| compound | system | method | remark | binding energy of occupied level 7, counted from the highest, with levels of like energy grouped [eV] | binding energy of occupied level 8, counted from the highest, with levels of like energy grouped [eV] | binding energy of occupied level 9, counted from the highest, with levels of like energy grouped [eV] | binding energy of occupied level 10, counted from the highest, with levels of like energy grouped [eV] | binding energy of occupied level 11, counted from the highest, with levels of like energy grouped [eV] | binding energy of occupied level 12, counted from the highest, with levels of like energy grouped [eV] |
|---|---|---|---|---|---|---|---|---|---|
| gaseous Si(vinyl)3 | name: trivinylsilicon | G0W0@ωB97X-D3(BJ)//ωB97X-D3(BJ) | not checked against measurements | 13.4 | 14.1 | 14.8 | 15.8 | 16.5 | 19.0 |